Ac2TeS2 (P-3m1, No. 164), phosphorus on the sulfur site by the study of a defect (r2SCAN+rVV10, against HSE06's band edges) => defect formation energy at mid-gap under the most favorable growth conditions 0.92 eV
BiICl2 (C2/m, No. 12) by optB86b-vdW => magnetization M 0.00 μ_B/atom
Ba2LaPt2 (P-3m1, No. 164), (0001)-oriented surface by r2SCAN+rVV10 => surface energy γ 0.27 J/m2
CN|Si1Ge1Si2|F at +0.5% strain with 4×10¹² electrons per cm² by VASP (PBE, rigid bands) => band gap change due to the Stark effect 73 meV, V_gate -2.97 V, capacitance-equivalent oxide thickness 1.95 nm
Li3Pd (Fm-3m, No. 225) by DFT (r2SCAN) => E_f -0.26 eV atom⁻¹
ZrPdBi (F-43m) by r2SCAN+rVV10 => volume 22.7 A^3/atom
ZrAu2Zn (Fm-3m) by DFT (r2SCAN) => volume 17.8 A^3/atom
TaSiAs (P4/nmm, No. 129), (0 0 1)-oriented surface by RPBE (remark: on (001), nearest to As and Ta) => dissociative adsorption barrier of gas-phase H2 (RPBE) 1.21 eV, H2 dissociation TS energy (RPBE) 1.21 eV, RPBE dissociative adsorption energy of H2 (adjacent fragments) 0.53 eV